Compound	Symmetry	Method	Result
Sr₃PtHf₂O₉	#14	HSE06 hybrid DFT	theoretical direct band gap 4.20 eV
AgCuAl₂Se₄	#121	r2SCAN meta-GGA	density 4.88 g/cm³; energy above the lowest-energy combination of other phases 34 meV atom⁻¹; cohesive energy of the solid 3.72 eV/atom
BaNi₃₀N₆	#65	r2SCAN meta-GGA	ΔH_f 0.0 eV/atom
SrLa₁₁Mo₁₁TcN₃₆	#1	HSEsol	mean atomic volume 16 Å³/atom